Simulation summary

Q: What does RPBE//rev-vdW-DF2 give for the loss of SiI₂ from adsorbed cyclo[CH(SiI₂)CHCHCHCH] to give Cp(ads) and SiI₂(ads) on hexagonal MoSi₂(101̄1) terminated by silicon (remark: the surface itself rearranges)?
A: The intrinsic activation energy of the surface step, from the adsorbed reactant is 0.78 eV.

Q: What does r2SCAN+rVV10//rev-vdW-DF2 give for c-[C(CH(CH₃)₂)CH₂CH₂CH(CH₃)CHCH]* → c-[C(CH(CH₃)₂)CH₂CH₂C(CH₃)CHCH]* + H* on Ru(101̄1) (remark: the same calculation in rev-vdW-DF2 missed its lab check)?
A: The intrinsic activation energy of the surface step, from the adsorbed reactant is 0.15 eV.

Task: estimate the RPBE//rev-vdW-DF2 result for the reaction NHNH* → 2 NH* on Ir(211).
Answer: intrinsic activation energy of the surface step, from the adsorbed reactant 1.45 eV and transition-state energy relative to the gas-phase reactant -0.87 eV

Task: estimate the optB88-vdW//rev-vdW-DF2 result for the reaction step Ta(NH₃)Cl(ad) → Ta(HCl)(NH₂)(ad) over ε-TaN(101̄1) with nitrogen termination (remark: the same calculation in rev-vdW-DF2 missed its lab check; only an estimate, as no saddle converged).
Answer: intrinsic activation energy of the surface step, from the adsorbed reactant 1.63 eV

Task: estimate the r2SCAN+rVV10//rev-vdW-DF2 result for the reaction CH3NC(CH3)NC* → CH3CNCH3* + CN* on Al/Ni-terminated NiAl(110) (remark: the same calculation in rev-vdW-DF2 missed its lab check).
Answer: intrinsic activation energy of the surface step, from the adsorbed reactant 0.60 eV

Task: estimate the r2SCAN+rVV10//rev-vdW-DF2 result for cyclo[C(CH₂CH₃)(SiH₃)CHCHCHCH]* → cyclo[C(CH₂CH₃)(SiH₂)CHCHCHCH]* + H* on δ-Ni₂Si(100) with Ni termination, lattice axes ordered b < a < c (remark: the same calculation in rev-vdW-DF2 missed its lab check; it probably has a faster way to split).
Answer: intrinsic activation energy of the surface step, from the adsorbed reactant 0.01 eV and transition-state energy relative to the gas-phase reactant -3.48 eV

Task: estimate the rev-vdW-DF2 result for the reaction CH3CCH* → CH2CCH* + H* on Mo(321) (remark: this method missed its lab check).
Answer: intrinsic activation energy of the surface step, from the adsorbed reactant 0.50 eV and transition-state energy relative to the gas-phase reactant -3.23 eV

Q: What does r2SCAN+rVV10//rev-vdW-DF2 give for the Co(NO)* ⟶ Co* + NO* dissociation on the mixed Al/Co-terminated (110) facet of CoAl (remark: the same calculation in rev-vdW-DF2 missed its lab check; the energy of spin polarization is rev-vdW-DF2's; the saddle has no imaginary mode on a rigid slab; may be too high, as its change with spin is borrowed; an earlier saddle may be higher; the slab's lower magnetic state isn't used)?
A: The intrinsic activation energy of the surface step, from the adsorbed reactant is 0.25 eV.

Q: What does r2SCAN+rVV10//rev-vdW-DF2 give for the surface reaction SiH₂Cl(ads) → SiHCl(ads) + H(ads) on C49-TiSi₂(021) with Si termination (lattice parameters a < c < b) (remark: the same calculation in rev-vdW-DF2 missed its lab check; the barrier may be too low, as DFT didn't follow the whole path)?
A: The intrinsic activation energy of the surface step, from the adsorbed reactant is 0.63 eV.

Q: What does RPBE//rev-vdW-DF2 give for the reaction Zn(iPr-amd)* → Zn* + iPr-amd* on Cu(111) (iPr-amd: N,N'-diisopropylacetamidinate) (remark: the saddle has no imaginary mode on a rigid slab)?
A: The intrinsic activation energy of the surface step, from the adsorbed reactant is 1.33 eV.

Q: What does rev-vdW-DF2 give for the reaction Si2* → 2 Si* on Si-terminated PtSi(011) (axes b < a < c) (remark: this method missed its lab check)?
A: The intrinsic activation energy of the surface step, from the adsorbed reactant is 0.58 eV.

Q: What does RPBE//rev-vdW-DF2 give for the reaction CH3CCH* → CH2CCH* + H* on N/Ti-terminated TiN(100) (remark: the reactant is unbound in this method, so this means little)?
A: The intrinsic activation energy of the surface step, from the adsorbed reactant is 1.10 eV.

Q: What does optB88-vdW//rev-vdW-DF2 give for CH₂CC* → CHCC* + H* on Ni(111) (remark: the same calculation in rev-vdW-DF2 missed its lab check)?
A: The intrinsic activation energy of the surface step, from the adsorbed reactant is 1.01 eV.

Task: estimate the optB88-vdW//rev-vdW-DF2 result for the surface reaction Al(C₂H₅)₃I_ads → Al(C₂H₅)₂I_ads + C₂H₅_ads at the Al-terminated (001) surface of θ-CuAl₂ (remark: the same calculation in rev-vdW-DF2 missed its lab check; the saddle is mainly another motion than the bond's breaking).
Answer: intrinsic activation energy of the surface step, from the adsorbed reactant 0.39 eV

Q: What does RPBE//rev-vdW-DF2 give for Co(PF₃)₂* dissociation into Co(PF₃)* and PF₃* on Co(0001) (remark: a bond is so stretched that an adsorbate may be little more than its pieces; a ligand is bound by another atom than usual; the saddle is mainly another motion than the bond's breaking; further bonds break past the saddle)?
A: The intrinsic activation energy of the surface step, from the adsorbed reactant is 0.16 eV.

Task: estimate the optB88-vdW//rev-vdW-DF2 result for cyclo[C(CHCH)CCHCHCH]* + * → cyclo[C(CHC)CCHCHCH]* + H* over Rh(211) (remark: the same calculation in rev-vdW-DF2 missed its lab check).
Answer: intrinsic activation energy of the surface step, from the adsorbed reactant 0.67 eV

Q: What does r2SCAN+rVV10//rev-vdW-DF2 give for CH₃CCHC(CH₃)O(a) → CH₃CCHCCH₃(a) + O(a) on Al₃Sc(111)-Al/Sc (remark: the same calculation in rev-vdW-DF2 missed its lab check)?
A: The intrinsic activation energy of the surface step, from the adsorbed reactant is 0.58 eV.

Task: estimate the RPBE//rev-vdW-DF2 result for Al(CH₃CH(CH₂)CH₃)2F* dissociation to Al(CH₃CH(CH₂)CH₃)F* + CH₃CH(CH₂)CH₃* on the Al/Rh termination of RhAl(110).
Answer: intrinsic activation energy of the surface step, from the adsorbed reactant 0.20 eV and transition-state energy relative to the gas-phase reactant -0.13 eV

Q: What does r2SCAN+rVV10//rev-vdW-DF2 give for CH₂NH₂(ads) → CH₂NH(ads) + H(ads) on Si-terminated TaSi₂(101̄2) (remark: the same calculation in rev-vdW-DF2 missed its lab check)?
A: The intrinsic activation energy of the surface step, from the adsorbed reactant is 1.37 eV.

Task: estimate the optB88-vdW//rev-vdW-DF2 result for C5H6(ad) → C5H5(ad) + H(ad) on Al₃Ti(110) (Al-terminated) (remark: the same calculation in rev-vdW-DF2 missed its lab check).
Answer: intrinsic activation energy of the surface step, from the adsorbed reactant 0.78 eV and transition-state energy relative to the gas-phase reactant -0.09 eV

Q: What does rev-vdW-DF2 give for the reaction CHCHC* → CHC* + CH* on Si-terminated TiSi(210) (axes b < c < a) (remark: this method missed its lab check)?
A: The intrinsic activation energy of the surface step, from the adsorbed reactant is 1.40 eV.

Task: estimate the rev-vdW-DF2 result for the reaction CHOH(a) → COH(a) + H(a) on Al-terminated γ-TiAl(110) (remark: this method missed its lab check).
Answer: intrinsic activation energy of the surface step, from the adsorbed reactant 0.29 eV

Task: estimate the r2SCAN+rVV10//rev-vdW-DF2 result for SiH₂I₂(a) → SiH₂I(a) + I(a) on CoSi(100)-Co/Si (remark: the same calculation in rev-vdW-DF2 missed its lab check; an adsorbate has partly split; it probably has a faster way to split; the slab's lower magnetic state isn't used).
Answer: intrinsic activation energy of the surface step, from the adsorbed reactant 0.14 eV

Q: What does rev-vdW-DF2 give for the surface reaction BO(ads) → B(ads) + O(ads) on Ni/Si-terminated NiSi(111) (remark: this method missed its lab check; the barrier may be too low, as DFT didn't follow the whole path)?
A: The intrinsic activation energy of the surface step, from the adsorbed reactant is 1.37 eV.

Task: estimate the r2SCAN+rVV10//rev-vdW-DF2 result for the reaction Mo(NH3)(Cp)* → Mo(NH3)* + (Cp)* on Mo/N-terminated β-Mo2N(001) (remark: the same calculation in rev-vdW-DF2 missed its lab check; DFT didn't follow the whole path).
Answer: intrinsic activation energy of the surface step, from the adsorbed reactant 0.95 eV